{"compound": "AuI4Li2Na", "space_group": "I-42m", "method": "r2SCAN", "density [g/cm³]": 4.311, "mean distance to the nearest neighbour [Å]": 2.820, "lattice constant a [Å]": 6.612, "mean distance from the Au site to its 4 nearest neighbours [Å]": 2.817}
{"compound": "KTlCl4", "space_group": "I41/a", "method": "r2SCAN", "energy of formation [eV per atom]": -1.4}
{"compound": "AsB2N", "space_group": "P-4m2", "system": "-0.8% [001] uniaxial strain", "method": "CAM-B3LYP", "calculated smallest direct gap [eV]": 3.855}
{"compound": "Sr4AgAs", "space_group": "P2/m", "method": "r²SCAN+D3(BJ)", "density of states within about 0.2 eV of the Fermi level [states/eV per atom]": 0.570, "shear modulus (Hill average) [GPa]": 7.89, "Young's modulus (Hill average) [GPa]": 20.72, "Poisson's ratio (Hill average)": 0.314, "longitudinal speed of sound in a polycrystal [km/s]": 2.870, "transverse speed of sound in a polycrystal [km/s]": 1.496}
{"compound": "Be2Mg2SeTe3", "space_group": "R3m", "method": "r2SCAN", "energy of formation [eV per atom]": -0.8}
{"compound": "Ir5Ni", "space_group": "P4/mmm", "system": "+2% biaxial strain in the (110) plane, other dimensions held", "method": "BEEF-vdW", "density of states within about 0.2 eV of the Fermi level [states/eV per atom]": 1.248, "energy relative to the unstrained cell [meV/atom]": 21.92, "mean in-plane stress, positive in tension [GPa]": 11.93}
{"compound": "chalcopyrite CuInS2", "space_group": "I-42d", "system": "under biaxial strain of -3% in the (100) plane", "method": "PET-MAD-S 1.6 (machine-learned potential)", "lowest optical phonon at the zone centre (negative if imaginary) [cm⁻¹]": 61.02}
{"compound": "CdSe4Sn3", "space_group": "P4/mmm", "system": "[100]–[001] shear strain: +3%", "method": "r2SCAN", "mean distance to the nearest neighbour [Å]": 2.886, "shortest distance from Se to its first shell of neighbours [Å]": 2.829, "longest distance from Se to its first shell of neighbours [Å]": 3.081}
{"compound": "SiC", "space_group": "P42/mnm", "observed": "SiC (6H): band gap 3.0 eV (approximate value)", "method": "HSE06", "calculated band gap [eV]": 3.0}
{"compound": "CuGeInS4", "space_group": "I-4", "method": "HSE12s", "calculated band gap [eV]": 2.6}
{"compound": "Hg2Pb2SeTe3", "space_group": "R-3m", "system": "keeping the Pb2Sn2SeTe3 lattice", "method": "HSE06", "remark": "doubtful", "density of states within about 0.2 eV of the Fermi level [states/eV per atom]": 0.184}
{"compound": "Mg4ZnS5", "space_group": "I4/m", "method": "PBEsol", "remark": "doubtful", "hole mass (harmonic mean over directions) [m_e]": 0.714}